| Formula | System | Method | Remark | Result |
|---|---|---|---|---|
| a free-standing (001) film of 6 cation layers cut from monoclinic (P21/c) HfO2 | with 1 × (O replaced by 2 F) on each face per 26 Å² cell | one-shot HSE06 on r2SCAN+rVV10 orbitals and geometries | this method missed its lab check; the k-mesh can miss a band edge | ionisation energy (from the bulk band edge, mean of both faces) 8.42 eV |
| a free-standing (101) film of 8 cation layers cut from polar orthorhombic (Pca21) Hf0.5Zr0.5O2 | polar axis c, Hf and Zr in alternate planes, with 3 H2O taken up on each face and 1 × (H⁺ taken off on the positive face and H⁺ added on the negative face) per 37 Å² cell | r2SCAN+rVV10 | the same calculation in HSE06 missed its lab check; some molecules are loosely bound and turn easily; sensitive to the arrangement of H; the k-mesh can miss a band edge | ionisation energy (from the bulk band edge, polarization's positive face) 5.52 eV; ionisation energy (from the bulk band edge, polarization's negative face) 5.93 eV |
| freestanding (111)-oriented ZrO2 thin film 5 cation layers thick, cut from the ferroelectric orthorhombic Pca2_1 phase | bulk P ∥ c, 1×2 cell, 1 × [F⁻(ads) on the +P face, substitutional F_O on the −P face] per 92 Å² cell | r2SCAN+rVV10 | not checked against measurements; the k-mesh can miss a band edge | ionisation energy (polarization's positive face) 6.57 eV; ionisation energy (polarization's negative face) 7.10 eV; electron affinity (polarization's positive face) 2.97 eV; electron affinity (polarization's negative face) 3.49 eV; calculated band gap (counting any surface states) 3.60 eV |